DFT results

| crystal | symmetry | system | theory | remark | result |
|---|---|---|---|---|---|
| CH3C(O)CHC(CH2)O(ads) → CH2C(O)CHC(CH2)O(ads) + H(ads) on the Ru(10-15) surface | - | - | rev-vdW-DF2 | - | breaking C-H bond distance at the TS 1.43 Å; magnitude of the TS imaginary frequency with the slab atoms held fixed 851 cm^-1; net adsorbate charge at the transition state from Bader analysis -1.10 e; ΔE_ZPE‡ for the forward reaction -0.13 eV |
| Ni vacancy on Si-terminated fluorite NiSi2(311) | - | unreconstructed surface, lowest-energy termination | RPBE + transition-state theory with r2SCAN vibrations | the same calculation in r2SCAN missed its lab check on pure metals' adatoms; its lowest form is Si vacancy plus Si on Ni's site; a lower path may exist; a lower form of the defect may exist; may depend on the cell's size; this ideal face wouldn't be stable in equilibrium | base-10 logarithm of the defect diffusion coefficient (cm²/s) parallel to [0-11] at 300 °C -14.6 |
| alpha-quartz GeO2 | P3121 | vacancy of O, charge +2, atom: O with 3 Ge at 1.87 to 1.93 Å, 1.9 Å from the defect | HSE06 ΔSCF on r2SCAN geometries | such values missed their lab check | change in oxygen 1s binding energy from its perfect-crystal value 2.53 eV |
| gaseous Ni(dmamp) | - | name: (1-dimethylamino-2-methyl-2-propoxo)nickel | binary-encounter-Bethe (BEB) theory on Hartree-Fock orbitals with an ωB97M-V threshold | not checked against measurements; Hartree-Fock's electronic state may differ from DFT's | total electron impact ionisation cross-section at 50 eV 18.8 Å²; total electron impact ionisation cross-section at 70 eV 20.5 Å²; total electron impact ionisation cross-section at 100 eV 20.5 Å²; total electron impact ionisation cross-section at 200 eV 17.1 Å²; total electron impact ionisation cross-section at 500 eV 10.6 Å²; total electron impact ionisation cross-section at 1000 eV 6.58 Å² |
| indium gallium zinc oxide (InGaZnO4) | No. 10 | nearest-neighbor Mg_Zn–Hf_In pair, Ga and Zn ordered in rows, charge +1, on the In site with 6 O at 2.17 to 2.23 Å, atom: Hf with 7 O at 2.07 to 2.33 Å, part of the defect | HSE06 ΔSCF on r2SCAN geometries | such values missed their lab check, which had only other elements; the frozen core may make Hf's shifts 10 to 20% too large | ΔEB(Hf 4f) relative to Hf_Ga (q = +1) 0.36 eV |
| barium niobium oxide (BaNb4O6) | No. 123 | relaxed using the r2SCAN functional | LAK | - | (ρ₀λ)_a, constant mean free path 24.0 ×10⁻¹⁶ Ω m²; (ρ₀λ)_c, constant mean free path 28.0 ×10⁻¹⁶ Ω m²; product of bulk resistivity and electron mean free path ρ0λ (constant λ, conductivity averaged over directions) 25.2 ×10⁻¹⁶ Ω m² |
| Si2H6(ads) on Si-terminated t-MoSi2(112) (Mo precoverage = 19.4 nm⁻²) | - | simulation cell of 1.24 nm² in the surface plane | RPBE//rev-vdW-DF2 | the same calculation in rev-vdW-DF2 missed its lab check on clean surfaces; the surface itself rearranges; the layer rearranges into a lower form than its reference; an adsorbed state may be short-lived; it may split as it lands; it binds differently on the clean surface | ΔΔE_ads vs. clean surface (positive = weaker binding) -2.91 eV |
| SiH2I* → SiHI* + H* on the Si/Ti-terminated C54-TiSi2(131) surface (lattice parameters a < b < c) | - | - | optB88-vdW//rev-vdW-DF2 | the same calculation in rev-vdW-DF2 missed its lab check; the barrier may be too low, as DFT didn't follow the whole path | forward activation barrier from the adsorbed reactant 0.60 eV |
| intermetallic Ta6Ga5 | No. 194 | relaxed using the r2SCAN functional | r2SCAN + Boltzmann transport with a constant mean free path | not checked against measurements | relative resistivity change in a transverse magnetic field (orbital effect, averaged over three axes, B times mean free path of 100 T nm) 2.6 %; relative resistivity change in a transverse magnetic field (orbital effect, averaged over three axes, B times mean free path of 1000 T nm) 59 %; longitudinal orbital MR (three-axis average, field × mean free path = 100 T nm) 1.5 %; longitudinal orbital MR (three-axis average, field × mean free path = 1000 T nm) 23 % |
| one K atom on free-standing monolayer 1H-MoSe2 with one Mo vacancy | - | - | HSE06+rVV10 on r2SCAN+rVV10 geometries | not checked against measurements; assumes that the spin changes freely | barrier to cross the sheet from its landing position 2.23 eV |
| beryllium-doped tetragonal ZrO2 (space group P42/nmc) with Be on 3.12% of its cation sites and compensating vacancies on 1.56% of its O sites | - | Zr31BeO63 SQS supercell, one configuration, matched to the polar phase's (111) plane at -2% biaxial strain, own lowest-energy orientation | PBEsol | not checked against measurements | pseudocubic lattice parameter, shortest axis 5.057 Å; length of the middle pseudocubic axis 5.058 Å; longest pseudocubic lattice parameter 5.186 Å |
| α-cristobalite SiO2(101) surface with 4.9 single silanol groups per nm² | - | Al atom (in C4H10AlO4; bonded to O and C, and to 2 O of the surface) of the adsorbed product of the step O-AlMe(OiPr)* + O3 → O-Al(OiPr)(CH2-OOOH)* (earlier: AlMe2(OiPr) monomer binds at O-H and loses Me as CH4), surface concentration Γ = 0.61 nm⁻² | r2SCAN on r2SCAN+rVV10 geometries | the product may have lower forms | Bader atomic charge q(Al) in the electronic ground state 2.43 e; Q_Bader of Al (final state, incl. core-hole charge) 2.78 e; increase in the adsorbate's Bader electron population with the core hole (an overestimate of the charge transfer) 0.24 |
| electron-impact cracking of CoHF2 gas to CoF2⁺ + H + 2e⁻ | - | - | CCSD(T)//ωB97X-D3(BJ) | not checked against measurements; spin-contaminated | reaction threshold energy from thermochemistry at 0 K 12.47 eV |
| wurtzite AlN | No. 186 | Al_i defect, charge +2, spin 1/2, about C3v symmetry, nucleus: Al with 3 N at 1.83 Å and 6 Al at 2.41 Å, part of the defect and with the most spin | HSE06 | this charge is never the stable one; the isotropic part lacks core polarization | isotropic component of the aluminum-27 hyperfine interaction 1030 MHz; ²⁷Al anisotropic hyperfine constant b (A∥ = a + 2b) 48.5 MHz |
| first transition state in the aqueous cleavage of the Si-Si bond of Si(OSiH3)2(SiH3)-SiH3 (a cluster model of silicon under its native oxide) by water | - | 3 further explicit waters, in pure water, direct path with no adduct; at this point: Si-O forms, Si-Si breaks and H transfer | B3LYP-D4/C-PCM | - | Si–Si(leaving group) distance 3.305 Å; imaginary frequency magnitude 524 cm^-1; Si-O distance (forming bond) 1.723 Å; ∠(incoming group···central atom–leaving group) 175 deg |
| 4H-SiC | - | nearest-neighbor V_C–Cl_C pair, 4H polytype, charge +2, spin 1/2, on the quasi-cubic site of C and the quasi-cubic site of C, about C1 symmetry, nucleus: C with 4 Si at 1.88 to 2.01 Å, 4.62 Å from the atom with the most spin | HSE06 | - | smallest-magnitude principal value of the ¹³C hyperfine tensor 37.3 MHz; A(¹³C) principal value (second largest in magnitude) 37.5 MHz; largest-magnitude principal value of the ¹³C hyperfine tensor 53.2 MHz; core contribution to A_iso(¹³C) -5.19 MHz |